DFT results

Q: What does r2SCAN meta-GGA give for calcium carbide (space group P-1)?
A: The theoretical minimum direct band gap is 1.08 eV.

Task: estimate the r2SCAN meta-GGA result for CuIrO2 (space group R-3m).
Answer: largest atomic magnetic moment 0.58 μB, spontaneous magnetization 0.00 T, magnitude of the spin polarisation P at the Fermi energy 0.00 % and E(lowest non-FM order) − E(FM) -25 meV per magnetic atom

Task: estimate the SCAN result for Ti4Al2N (space group P-3m1).
Answer: E_f -0.83 eV/atom

Q: What does r²SCAN+U give for Ca4V3O7 (space group Immm)?
A: The compression modulus is 124 GPa.

Task: estimate the r2SCAN meta-GGA result for Cu2InAlSe2S2 (space group P1).
Answer: G 29 GPa and Young's modulus E 77 GPa

Task: estimate the r²SCAN+rVV10 result for ordered MgTe0.75S0.25 (space group Pmm2).
Answer: crystal density 3.51 g/cm³, decomposition energy (negative if stable) 44 meV/atom and atomization energy per atom 3.38 eV/atom

Q: What does HSE06 hybrid DFT give for Li24Zr6O19(O2)5 (space group P1)?
A: The theoretical VBM–CBM gap is 4.34 eV.

Task: estimate the HSE06 hybrid DFT result for PtSiO4 (space group I41md).
Answer: HSE06 Young's modulus 331 GPa, modulus of rigidity from HSE06 126 GPa and B_0 288 GPa